formula; space group; case; theory; theoretical widest DOS gap near the Fermi level E_F [eV]; theoretical electronic gap between occupied and empty levels [eV]; measured
SrTa4O11; P6_322; -; vdW-DF-C09; 3.555; 3.555; -
Ga2O3; P6_3/mmc; -; SCAN+rVV10; 2.644; 2.644; Ga2O3 (C2/m): band gap = 4.8 eV
ZrTeS4; -; sheet; HSE12s; 1.765; 1.765; -
Ba3SiO5; P-43m; -; DFT-HSE06; 4.434; 4.434; -